First-principles data

Q: What does r2SCAN+rVV10 give for Mn2PCl (P4mm)?
A: The maximum local moment m_max is 4.05 μB, the magnetization is 0.00 T and the min(E_non-FM) − EFM is -273 meV per magnetic atom.